Calculated properties

the gas-phase dissociation AuMe(PMe3)⁺ → AuMe⁺ + PMe3
functional: ωB97M-V//ωB97X-D3(BJ)
remark: not checked against measurements
ΔE of dissociation at 0 K: 3.47 eV

the gas-phase dissociation BMe2(OH)⁺ → BMe2⁺ + OH
functional: ωB97M-V//ωB97X-D3(BJ)
remark: not checked against measurements
ΔE of dissociation at 0 K: 2.40 eV

gas-phase dissociation MoCp(CO)⁻ → Mo(CO)⁻ + Cp
functional: ωB97M-V//ωB97X-D3(BJ)
remark: not checked against measurements; a ground state's spin is unsure; spin-contaminated
ΔE of dissociation at 0 K: 4.03 eV

the gas-phase dissociation Rh(MeCp)(CO)⁺ → Rh(CO) + MeCp⁺
functional: ωB97M-V//ωB97X-D3(BJ)
remark: not checked against measurements; a ground state's spin is unsure
ΔE of dissociation at 0 K: 4.25 eV